rev-vdW-DF2 on r²SCAN+rVV10 geometries gives the reaction Al-O + HF → Al-F + H-O of one molecule with one Al-O bond in amorphous Al$_{2}$O$_{3}$ network (a single 1.68 Å bond, picked for its low product energy, between the attacked Al (bound to 4 O) and the leaving O (bound to 2 Al, bond angle 125°)) (remark: the same calculation in r2SCAN+rVV10 missed its lab check on reaction energies; a learned potential made the glass; other bonds change too; the search is unsure in glasses with a metal; the molecule falls apart with no barrier; the attacked bond doesn't fully break) a reaction energy (from the free gas and the empty glass, negative if favourable) of -1.37 eV. rev-vdW-DF2 gives HCl* → Cl* + H* on Cl-precovered Rh(111) (4.0 Cl atoms/nm²) (surface cell area 1.01 nm²) (remark: not checked against measurements; an adsorbed state may be short-lived) a reaction energy (each species adsorbed separately) of -1.01 eV.